[HSE06] Cs2LiAgBr3Cl (space group P4mm): onset energy of strong light absorption (abs. coeff. 10/μm) = 5.165 eV, reflectance at 589 nm = 7.144 %, refractive index at 589 nm = 1.730, absorption index k at 589 nm = 0.000, refractive index at 193 nm = 2.117, absorption index k at 193 nm = 0.278
[MS0] CuIn2AsS2 (space group I-4m2), (100) facet, 10.2 Å film (remark: doubtful: it includes the strain energy of another functional's geometry): E_surf = 0.5 J m⁻²
[r2SCAN] ordered Cd0.5Mg0.5O (space group P1): cell volume per atom = 14 Å^3/atom
[PET-OMAD-S (machine-learned potential)] Pd8InGa2 (space group Immm) (remark: without LO-TO splitting): maximum zone-center phonon frequency (no LO-TO splitting) = 226 cm-1